Simulation summary

silicon phosphide, 2D sheet / HSE06@PBE / ionization potential: 6.20 eV
tetragonal CdZnC4N4S4 (space group I-4, tetragonal) / HSE06@PBE / theoretical largest energy gap near the Fermi level: 4.766 eV / theoretical energy separation between the highest filled and lowest empty states: 4.766 eV
orthorhombic TiSnF8 (space group Cmmm, orthorhombic) / PBE+D3(BJ) / heat of formation: -2.83 eV atom⁻¹
orthorhombic RbKAl2F8 (space group Cmmm, orthorhombic) / PBE0 (remark: doubtful: it includes the strain energy of another functional's geometry) / enthalpy of mixing ΔH_mix from the P4/mbm end members KAlF4 and RbAlF4: 1.263 meV per atom
MnP-type nickel monosilicide(001) surface (space group Pnma, orthorhombic), 5.6 Å film / r²SCAN / E_vac − E_F: 4.39 eV [observed: NiSi (Pnma): work function = 4.84 eV]
zinc-blende cadmium sulfide(110) surface (space group F-43m, cubic), 12.5 Å film / PW91 (remark: doubtful: it includes the strain energy of another functional's geometry) / γ_surf: 0.36 J/m^2
Si2GeSn (space group P3m1) / HSEsol / theoretical lowest direct bandgap: 0.206 eV
rhombohedral MgZnO2(10-10) surface (space group R-3m, rhombohedral), 5.2 Å film / rSCAN / electron affinity χ: 3.12 eV
Ga2TeSe, neutral Te vacancy (site 3 of 3) in a sheet, 36-atom cell / revPBE+D3(BJ) (remark: doubtful) / electron affinity χ: 4.01 eV
CdHgS2 (space group P3m1), (11-20) surface, 4.2 Å film / GGA-PBE / γ_surf: 0.18 J/m^2
tetragonal Ag2ZnO4 (space group I4_1/amd, tetragonal), B incorporated on the Zn sublattice, 1 in 4 / GGA-PBEsol (remark: doubtful: the moment doesn't fit the electron count, so bands are partly filled on this k-mesh) / total spin magnetic moment of the cell: 0.510 μ_B / max. atomic spin moment m_s: 0.027 μ_B
Na3Pb2 (space group C2/m), (110) surface, 15.2 Å film / GGA-PBE / E_vac − E_F: 2.76 eV
orthorhombic CaBi2(001) surface (space group Cmcm, orthorhombic), 11.3 Å film / LDA (remark: doubtful: it includes the strain energy of another functional's geometry) / γ_surf: 0.73 J/m^2
rhombohedral Cs4HfZrI12 (space group R-3m, rhombohedral), neutral I vacancy (next to 1 Zr), 36-atom cell / GGA-PBEsol / average outward movement of the atoms coordinating the defect site: 0.383 Å / largest atomic shift in the host crystal: 0.419 Å
orthorhombic MgCuO2 (space group Pmn2_1, orthorhombic) / GGA-PBEsol / cell volume per atom: 11.5 Å³/atom
orthorhombic NbTiO4(010) surface (space group Cmmm, orthorhombic), 6.8 Å film / r²SCAN / E_vac − E_F: 4.04 eV
orthorhombic titanium monosilicide(100) surface (space group Cmmm, orthorhombic), 3.6 Å film / LDA / E_vac − E_F: 3.98 eV
fluorite-type Al2Cu, Co incorporated on the Cu sublattice, 12.5% Co / RPBE / electronic density of states near the Fermi level (within about 0.4 eV): 0.351 states/eV per atom
2H-tantalum diselenide, neutral interstitial O atom, 24-atom cell / rev-vdW-DF2 / electronic density of states near the Fermi level (within about 0.4 eV): 0.462 states/eV per atom
rock-salt thallium bromide (space group Fm-3m, cubic), neutral Tl interstitial, 32-atom cell, Br-rich / r²SCAN (remark: doubtful: it includes the strain energy of another functional's geometry) / defect formation enthalpy ΔH_f: 3.57 eV
monoclinic InGa3Al2N6 (space group Pm, monoclinic), neutral Ga vacancy (site 1 of 3), 24-atom cell / r²SCAN / average outward movement of the atoms coordinating the defect site: 0.223 Å / largest atomic shift in the host crystal: 0.246 Å
hexagonal tungsten trioxide (space group P6/mmm, hexagonal) / r²SCAN / heat of formation: -2.27 eV atom⁻¹ [observed: WO3 (yellow, P21/c): formation enthalpy = -2.18 eV/atom (298 K)]
Sb2SeTe2 (space group R3m), sheet, 1 layer / PET-OMat-S+D3(BJ) (machine-learned potential) / cleavage energy E_cl: 0.40 J/m^2
trigonal As4SeS (space group P3m1, trigonal), I incorporated on the Se sublattice (site 2 of 2), 1 in 6 / MACE-MPA-0 (machine-learned potential) (remark: doubtful: it includes the strain energy of another functional's geometry) / substitution energy: -0.37 eV
orthorhombic ScTaGaAl (space group Pmm2, orthorhombic) / GGA-PBE (remark: doubtful: it includes the strain energy of another functional's geometry) / heat of formation: -0.30 eV atom⁻¹
orthorhombic GeSiO4(010) surface (space group Cmmm, orthorhombic), 6.2 Å film / LDA / electron affinity χ: 6.08 eV
BaMn2P2, thin (101)-oriented layer, about 11 Å thick, with Sb for the outermost P / r²SCAN / electronic density of states near the Fermi level (within about 0.2 eV): 0.595 states/eV per atom / electron spin polarization in an energy window around E_F: -17.02 % / max. atomic spin moment m_s: 3.160 μ_B
Al3P2As (space group Imm2), (100) surface, 7.8 Å film / LDA / electron affinity χ: 4.59 eV
WMoS3Se (space group Cm), sheet, 3 layers / rev-vdW-DF2 (remark: doubtful) / ionization potential: 5.83 eV
SnSi5C6 (space group P3m1), N substituting for C (site 2 of 6), 1 in 24 / GGA-PBEsol / substitution energy: -0.41 eV
trigonal In2AlAsSb2 (space group P3m1, trigonal) / r²SCAN / a-axis lattice constant: 4.429 Å / unit-cell edge length c: 10.93 Å
trigonal ZrSn3Se8 (space group P-3m1, trigonal), 2D sheet, 2 layers / r2SCAN+D3(BJ) / electron affinity χ: 5.80 eV